First-principles data

According to harmonic transition-state theory on rev-vdW-DF2, the surface reaction cyclo[C(CH3)CH2CH2CH2CHCH](ads) → cyclo[C(CH3)CH2CH2CHCHCH](ads) + H(ads) on Mo(110) (remark: this method missed its lab check on barriers) has a log10 of the forward rate constant in s⁻¹ (200 °C) of 11.9, a log10 of the forward rate constant in s⁻¹ (300 °C) of 12.1, a log10 of the forward rate constant in s⁻¹ (400 °C) of 12.3 and a log10 of the backward rate constant in s⁻¹ (300 °C, per site at unit coverages) of 5.5.

At the harmonic transition-state theory on rev-vdW-DF2 level, the reaction Ru(dmbd)* → Ru* + dmbd* on Ru(10-15) (dmbd: 2,3-dimethylbutadiene) (remark: this method missed its lab check on barriers) shows a log10 of the forward rate constant in s⁻¹ (200 °C) of 8.5, a log10 of the forward rate constant in s⁻¹ (300 °C) of 9.3, a log10 of the forward rate constant in s⁻¹ (400 °C) of 9.8 and a log10 of the backward rate constant in s⁻¹ (300 °C, per site at unit coverages) of 7.5.